Simulation summary

AlN (F-43m), Ag substituting for Al, 1 in 27 / r2SCAN / substitution energy: 8.04 eV